Calculated properties

formula  symmetry  system  theory  remark  surface energy σ [J/m^2]
(100)-oriented ZrCaP surface  P4/nmm  10.3 Å film  hybrid DFT (HSE06)  doubtful: it includes the strain energy of another functional's geometry  1.24